Computed values

When cubic Pd8H7 (Fm-3m) is calculated with r²SCAN, the density is 10.50 g/cm³, the cohesive energy is 3.34 eV/atom and the states at Fermi level is 0.228 per eV per atom.

When cubic Eu2Pa2O7 (Fd-3m) is calculated with r²SCAN, the volume is 15.8 Å³ per atom.

We ran PBEsol on alpha-lead tin fluoride and found that its density is 6.92 g/cm³ and its energy above competing phases is 17 meV/atom. As measured, it has a density of 6.57 g/cm³ (tetragonal, X-ray density).

When tetragonal CdAl2P4H4 (I-4) is calculated with a search for surface states (r2SCAN), the computed gap at the face is 2.33 eV.

We ran r²SCAN on trigonal Sr4NiGe3Te4O24 (P312) and found that its formation energy is -1.89 eV per atom.

We ran r²SCAN on monoclinic Al3NbO4(PO4)2 (P2/c) and found that its volume is 13.8 Å³ per atom.

When the tetragonal Ta5Ge3(111) surface (I4/mcm) is calculated with r²SCAN, the work function is 4.31 eV.

When SrInBS4 (I222) is calculated with HSEsol, the computed least direct gap is 3.51 eV, the computed band gap with spin-orbit coupling is 3.46 eV, the density is 3.65 g/cm³ and the energy above competing phases is 86 meV/atom.

We ran r2SCAN+rVV10 on trigonal Ac3Ge2C12 (P-3m1) and found that its formation energy is -0.24 eV per atom.

We ran r²SCAN on the hexagonal YNi2(10-12) surface (P6/mmm) and found that its surface energy is 1.68 J/m².

We ran r2SCAN+rVV10 on rhombohedral TlNb2S4 (R-3m) (remark: the magnetic order is undecided) and found that its net magnetic moment is 0.06 μB per atom.

We ran r2SCANh on Sr7Cu16CdSi8Se32 (C2) and found that its formation energy is -0.84 eV per atom.

We ran r²SCAN on orthorhombic DyTm2Ru2GaGe2 (Cmcm) and found that its shear modulus is 55 GPa and its Young's modulus is 141 GPa.

When the tetragonal Ti33N40(001) surface (P4/m) is calculated with r²SCAN, the surface energy is 1.29 J/m².

When Mo3ZnSi5 (I4mm) is calculated with r²SCAN, the net magnetic moment is 0.07 μB per atom.

We ran r²SCAN on trigonal Ni10Zn8GeAs2 (P-3m1) and found that its volume is 12.9 Å³ per atom.